According to RPBE//rev-vdW-DF2, the reaction Ru(EtCp)2* → Ru(cyclo[C(CHCH3)CHCHCHCH])(EtCp)* + H* on Ru(10-11) (remark: the reactant is unbound in this method, so this means little) has an energy barrier for the surface reaction from the adsorbed initial state of 0.66 eV.
At the r2SCAN+rVV10//rev-vdW-DF2 level, breakdown of IrH(PF3) already adsorbed on iridium (111) into IrH* and PF3* (remark: the same calculation in rev-vdW-DF2 missed its lab check; an earlier saddle may be higher) shows an energy barrier for the surface reaction from the adsorbed initial state of 0.68 eV.